DFT results

r2SCAN with HSE06 band edges gives H at an interstitial site in Sr2P6O17 [P21] (at the chemical potential limit most favorable to the defect) a midgap formation energy of 1.33 eV.

r2SCAN gives the MgAuGa(11-20) surface [P-62m] (top layer half a layer of Ga, then 2 Ga and, on the other side, top layer half a layer of Ga, then 2 Mg) an average surface energy of the two slab faces of 1.09 J/m2 and a mean surface stress (f_xx + f_yy)/2 (tension positive) of 0.5 N/m.